- single Sr atom on unsupported 1H-phase MoS2 monolayer with one substitutional O at an upper-face S site: rev-vdW-DF2 on r²SCAN+rVV10 geometries (remark: not checked against measurements; assumes that the spin changes freely) through-sheet diffusion barrier from above, starting at the landing site 7.72 eV, through-layer migration barrier for an atom landing on the lower face, relative to its landing site 6.83 eV
- one F atom on suspended graphene with a hexagonal hexavacancy whose 6 edge carbons are substituted with O: r²SCAN+rVV10 (remark: r2SCAN+rVV10 missed the one such barrier measured; an electronic state is unsure) Ea for sheet penetration from the landing site 1.79 eV, energy at the translocation transition state referenced to the gas-phase atom -0.62 eV, through-sheet TS energy relative to ½ F2 0.22 eV, TS energy for passing through the layer relative to the pristine-layer adatom 0.89 eV
- one cobalt atom on an unsupported 1H-MoSe2 monolayer with two neighbouring columns of selenium removed: HSE06+rVV10 on r²SCAN+rVV10 geometries (remark: not checked against measurements; the path didn't fully converge; assumes that the spin changes freely; leaving the opening costs more) barrier to cross the sheet from its landing position 1.12 eV, Eb for penetration through the sheet, from the most stable site 0.94 eV
- single O atom on free-standing monolayer 1H-WSe2 with two Se vacancies, one per face, as close together as possible: r²SCAN+rVV10 (remark: r2SCAN+rVV10 missed the one such barrier measured; bonds of the sheet break open; only between two bound sites, not for getting free; assumes that the spin changes freely; leaving the opening costs more) Ea for sheet penetration from the landing site 1.57 eV